Simulation summary

We ran DFT-PBEsol on Ba4AsSe3 [Pm-3m] and found that its calculated band gap Eg is 0.0 eV.

When the Ru-Rh-Pt compound Ru5RhPt2 [P3m1] is calculated with DFT-r2SCAN, the calculated band gap Eg is 0.0 eV.

When NdHI2 [R3m] is calculated with HSE06+D3(BJ) (remark: not the ground state), the calculated band gap Eg is 0.0 eV.

We ran DFT-HSE06 on the vanadium tantalum carbide V2TaC2 [C2/c] and found that its calculated band gap Eg is 0.0 eV.

We ran DFT-HSE06 on PuGe2 [P6/mmm] (remark: not the ground state; doubtful: the cell isn't fully relaxed) and found that its calculated band gap Eg is 0.0 eV.

We ran WC on the scandium cobalt arsenide Sc2CoAs [Amm2] and found that its calculated band gap Eg is 0.0 eV.

We ran revTPSS on fct iron platinum ([110]–[001] shear strain: +4.5%) and found that its calculated band gap Eg is 0.0 eV.

We ran evGW@r2SCAN on GeSiCSn [I2_12_12_1] (+1% [010] uniaxial strain) and found that its calculated band gap Eg is 0.9 eV.

We ran DFT-HSE06 on the cadmium zinc tin oxide CdZn3SnO6 [R3m] ([1-100]–[0001] shear strain: +2.25%) and found that its calculated band gap Eg is 1.3 eV.

When the Pt-In-Pb compound Pt10InPb [Pmmm] is calculated with HISS, the calculated band gap Eg is 0.0 eV.

We ran MN12-SX on C6H3F3 [C2/c] (2 GPa) and found that its calculated band gap Eg is 5.5 eV.

When the Mg-Co-Ag compound Mg6Co2Ag [P-3m1] is calculated with optB86b-vdW, the calculated band gap Eg is 0.0 eV.

We ran DD-RSH-CAM on C9H8ClNO3 [P-1] (1.5 GPa) and found that its calculated band gap Eg is 6.0 eV.

When alpha-YDS is calculated with DFT-HSE06, the calculated band gap Eg is 6.5 eV.

When Mo4S7Te [P3m1] is calculated with DFT-HSE06, the calculated band gap Eg is 0.4 eV.

When Co3GeTe4 [I-42m] (spins ferromagnetic) is calculated with DFT-PBEsol, the calculated band gap Eg is 0.0 eV.